N-for-O substitution in the TiN(001)/a-HfO2/TiN(001) stack (excess O: 5.2 nm⁻²), 9.5 Å from the electrode's outer plane at interface 1, in the amorphous HfO2, at a site bonded to 4 Hf, 8.6×10¹³ per cm² by HSE06 (remark: one site in one model) → charge state at the electrode Fermi level -1 e, electron transfer to the electrode from the defect (QTAIM/Bader), number of electrons -0.33, d(N–Hf), shortest bond of the N atom 2.05 Å, net Bader charge of the N atom -1.77 e